First-principles data

| formula | system | functional | remark | result |
|---|---|---|---|---|
| gaseous MoOF2 | name: difluorooxomolybdenum | B2GP-PLYP-D3(BJ)//ωB97X-D3(BJ) | the singlet is spin-contaminated, so the true gap is probably about twice this | electronic energy of the singlet relative to the triplet 0.26 eV |
| superlattice of alternating (001) layers of perovskite SrTiO3 and BaTiO3 | 1 and 1 cation planes in turn, stress-free, space group Cm, pseudocubic axes a ≤ b, single domain at 0 K and fixed strain | GGA-PBEsol | the same calculation in r2SCAN+rVV10 missed its lab check; seems to include a switch that may be irreversible; the cell is polar, so this may be a frozen ferroelectric's response; omits the quantum motion that keeps real SrTiO3 non-polar | permittivity between fields of ±1 MV/cm (normal to the layers) 262; polarization induced by 1 MV/cm (normal to the layers, in the stiffer sense) 7.39 μC/cm²; energy density stored at 1 MV/cm (normal to the layers, in the stiffer sense) 3.27 J/cm³; polarization induced by 1 MV/cm (normal to the layers, in the softer sense) 38.81 μC/cm²; energy density stored at 1 MV/cm (normal to the layers, in the softer sense) 3.72 J/cm³ |
| gas-phase dissociative electron attachment e⁻ + Zr(NMe2)(OH)3 → Zr(NMe2)(OH)2 + OH⁻ | - | B2GP-PLYP-D3(BJ)//ωB97X-D3(BJ) | not checked against measurements | thermochemical threshold energy at 0 K 3.62 eV |
| substitutional I at the Ti site 5.1 Å below the Si/Ti-terminated Ti$_{5}$Si$_{3}$(0001) surface | relaxed I position: off-site | rev-vdW-DF2 | this method missed its lab check on pure metals; a whole plane shifted sideways, so it may depend on the slab's size | substitution energy (I taken from gaseous HI minus ½ H2, Ti returned to solid Ti) 3.28 eV |